DFT results

HSE06 hybrid DFT gives InGa₂BAs₄ (No. 160) (under biaxial strain of -0.8% in the (0001) plane) an energy relative to the unstrained structure of 1.381 meV/atom and a mean in-plane normal stress in the tension-positive convention of -1.288 GPa. DFT (PBEsol) gives zinc-blende ZnSe (F-43m) (+1.5% uniaxial strain along [110]) an energy relative to the unstrained structure of 1.211 meV/atom and a uniaxial stress σ (positive in tension) of 1.153 GPa. HSE06 hybrid DFT predicts that tetragonal zircon bismuth vanadium tetraoxide (+2.25% (001) biaxial strain, out-of-plane dimension fixed) has an average nearest-neighbor distance ⟨d_NN⟩ of 1.836 Å, a smallest first-neighbour distance of vanadium of 1.709 Å and a distance from V to its farthest first-shell neighbor of 1.709 Å. PET-OMat-S (machine-learned potential) gives Sc₂CuRh₃Si₄ (scandium copper rhodium silicide) (No. 21) a bulk modulus B of 149 GPa. GW (G0W0@HSE06) predicts that cobalt tribromide (CoBr₃) (No. 12) has a computed band-gap energy of 3.56 eV. HSE06 hybrid DFT predicts that GaAl₂As₃ (gallium aluminum arsenide) (No. 156) (under biaxial strain of -2% in the (10-10) plane) has a computed lowest direct band-gap energy E_dir of 2.017 eV. PET-OMat-S (machine-learned potential) gives In₂AlGaN₂Sb₂ (No. 6) (remark: without LO-TO splitting) an ω_max(Γ) of 819 cm⁻¹. PET-OMAD-S (machine-learned potential) gives Hg3SbS4 (P-43m) (remark: without LO-TO splitting) an ω_max(Γ) of 220 cm⁻¹. DFT (PBEsol) predicts that Al4P3Sb (Amm2) has an atomic volume of 22.4 A^3/atom. optB88-vdW predicts that Mg₂PbSiSb₄ (No. 82) (under biaxial strain of +1.6% in the (001) plane) has an energy relative to the unstrained structure of 2.281 meV/atom and a mean in-plane normal stress in the tension-positive convention of 0.667 GPa. HISS gives ordered MgS₀.₂Se₀.₈ (No. 71) a computed lowest direct band-gap energy E_dir of 3.195 eV. DFT (PBEsol) gives Ba₂Se₂S (No. 2) a CBM effective mass of 0.37 m_0. PET-OMAD-S (machine-learned potential) predicts that FeCoAl2 (Fm-3m) has a modulus of rigidity (Hill average) of 116.5 GPa, a polycrystalline Young's modulus (Hill) of 288.6 GPa, a c11 of 296.5 GPa, a c12 of 127.8 GPa, a c44 of 144.7 GPa and a Poisson's ratio (Voigt–Reuss–Hill average) of 0.239. evGW@r2SCAN predicts that Sr₂ZnTe₂F₂ (No. 115) has a computed band-gap energy of 3.63 eV. r2SCAN meta-GGA predicts that HgZn₂SSe₂ (No. 156) has a formation energy from the elements of -0.64 eV/atom. TASK predicts that Cu₂Al₃ intermetallic (No. 164) (shear strain of +1.2% between the [11-20] and [0001] directions) has a D(E) averaged from about 0.2 eV below to about 0.2 eV above E_F of 0.183 states/eV per atom. r2SCAN meta-GGA predicts that Zn₄SSeTe₂ (No. 121) has a formation energy from the elements of -0.70 eV/atom. r2SCAN+SOC gives Y₂NBi (No. 129) (under biaxial strain of -2% in the (110) plane) an atomic volume of 22.6 A^3/atom. r2SCAN+rVV10 predicts that CaNi₃ZnAl intermetallic (No. 10) (-0.5% uniaxial deformation along [100]) has a D(E) averaged from about 0.2 eV below to about 0.2 eV above E_F of 0.535 states/eV per atom, an energy relative to the unstrained structure of 0.174 meV/atom and a uniaxial stress σ (positive in tension) of -0.738 GPa. r2SCAN+rVV10 gives In₂GaF₅ (indium gallium fluoride) (No. 107) (+2% strain along [110], no Poisson relaxation) an energy relative to the unstrained structure of 0.483 meV/atom and a uniaxial stress σ (positive in tension) of 0.403 GPa. vdW-DF2 gives PbCl2 (P21/m) (+1% biaxial strain in the (100) plane) an energy relative to the unstrained structure of 0.585 meV/atom and a mean in-plane normal stress in the tension-positive convention of 0.275 GPa. HISS gives Ag₂ZnSiSTe₃ (No. 8) a reciprocal of the direction-averaged inverse hole effective mass of 0.506 m_0, a modulus of rigidity (Hill average) of 19.17 GPa, a polycrystalline Young's modulus (Hill) of 51.01 GPa, a highest Γ-point phonon frequency of the simulation cell of 470.6 cm⁻¹, a Poisson's ratio (Voigt–Reuss–Hill average) of 0.331 and a longitudinal acoustic velocity (polycrystalline average) of 3.712 km s⁻¹. DFT (PBEsol) gives BeCdPb2P4 (I-4) a bulk modulus B of 63 GPa. DFT (PBEsol) gives Ba₃SnS₄ (barium tin sulfide) (No. 25) a computed lowest direct band-gap energy E_dir of 0.933 eV. HSE06 hybrid DFT gives Ga₃BNSb₃ (No. 38) (lattice fixed to that of Ga₃BNAs₃) a computed band-gap energy of 0.00 eV. HSE06 hybrid DFT gives MnZn2CoSe4 (P-42m) (-0.75% uniaxial strain along [001]) a maximum local spin moment of 4.415 μ_B, an energy relative to the unstrained structure of 0.199 meV/atom and a uniaxial stress σ (positive in tension) of -0.352 GPa. DFT (PBEsol) predicts that ordered Rb₀.₆Na₀.₄I (No. 71) (remark: without LO-TO splitting) has an ω_max(Γ) of 166 cm⁻¹. PET-MAD-S 1.6 (machine-learned potential) gives TlSiP (No. 160) a wavenumber of the lowest-lying optical phonon at the Brillouin zone centre (negative if imaginary) of 30.11 cm⁻¹. r2SCAN+D3(BJ) gives C₂H₃AgClN (No. 11) a wavenumber of the lowest-lying optical phonon at the Brillouin zone centre (negative if imaginary) of 21.92 cm⁻¹. HISS gives IrAl₅ intermetallic (No. 47) (under biaxial strain of +0.8% in the (010) plane) a D(E) averaged from about 0.2 eV below to about 0.2 eV above E_F of 0.294 states/eV per atom, an energy relative to the unstrained structure of 1.257 meV/atom and a mean in-plane normal stress in the tension-positive convention of 1.568 GPa. HSE06 hybrid DFT predicts that V6WO12 (R-3) has a total magnetic moment per atom of 0.63 μ_B/atom. WC predicts that ZrPt₆Al intermetallic (No. 123) (remark: doubtful: it includes the strain energy of another functional's geometry) has a formation energy from the elements of -0.89 eV/atom.